Within r2SCAN, the Lomer dislocation in zinc(II) sulfide in No. 216 (dislocation with b = 1/2⟨110⟩ lying along ⟨110⟩ in the (001) slip plane, lowest-lying core structure located, periodic dipole model, 19 Å between cores) (remark: not checked against measurements; the crystal between the cell's cores is strongly sheared) is found to have a smallest Zn-S bond distance at the Zn core of 2.21 Å, a largest Zn–S bond distance at the Zn core of 2.53 Å and a d(Zn-Zn) at the Zn core of 2.28 Å.